With r2SCAN+rVV10, we obtain for monoclinic MgZnSi2P4 (C2, #5) a formation energy per atom of -0.45 eV atom⁻¹.

With DFT-HSE06, we obtain for Bi2MgO2F4 (P21/c) a formation energy per atom of -2.41 eV atom⁻¹.